Calculated properties

At the level of a mean-field microkinetic model on r²SCAN+rVV10//rev-vdW-DF2 (worse than guessing on published processes), thermal ALD of TiSi2 on Si-terminated C49-TiSi2(021) (axes a < c < b) from Ti(CH3)2Cp2, then Si2Cl6, then H2 (doses: 10 Pa for 2 s then 100 Pa for 10 s then 100 Pa for 10 s, with 5 s purges) (remark: this model missed its lab check; the model has no sink for the precursor's carbon, so any that stays limits growth; no growth of TiSi2, with solid SiC favoured; that may be false, as this functional puts deposition too far uphill) shows a net growth per cycle (GPC) of Si at 400 °C of 0.00 atoms/nm² and a net growth per cycle (GPC) of Ti at 400 °C of 0.00 atoms/nm².